formula & space group & theory & remark & result \\
\hline
tetragonal BaCrSe2 & #129 & DFT-PBE & - & density 5.21 g/cm³; energy above competing phases 80 meV/atom; cohesive energy 3.99 eV/atom; states at Fermi level 0.04 per eV per atom \\
Ca2Ti3O8 & C2/m & DFT-r2SCAN & - & volume 12.3 Å³/atom \\
trigonal praseodymium oxyselenide & #164 & DFT-HSE06 & 4f levels left out & computed band gap 3.13 eV \\
monoclinic FeGeVO5 & #15 & r2SCAN+U & - & net moment 0.38 μB/atom \\
monoclinic NaGa2H7 & #14 & DFT-r2SCAN & - & density 1.80 g/cm³; energy above competing phases 56 meV/atom; cohesive energy 2.35 eV/atom \\
orthorhombic Rb5NaSe3 & #38 & DFT-r2SCAN & - & electronic permittivity by r2SCAN 3.59 \\
rhombohedral Mg3Ni7B2 & #166 & DFT-r2SCAN & - & volume 11.6 Å³/atom \\
orthorhombic hafnium diphosphide & #62 & r2SCAN+rVV10 & - & mean linear thermal expansion at 300 K in the full quasi-harmonic approximation by r2SCAN 8.1 10⁻⁶/K; share of the positive part of the expansion at 300 K that modes with a negative Grüneisen parameter cancel, by r2SCAN 0.0 % \\